First-principles data

When interstitial O in amorphous InGaZnO4 (cooled at 3 K/ps) (mean over sites) is calculated with HSE06 (relaxed in HSE06) (remark: a learned potential made the glass; not checked against measurements, and a related check on crystals missed), the defect correlation energy U_eff is -0.66 eV.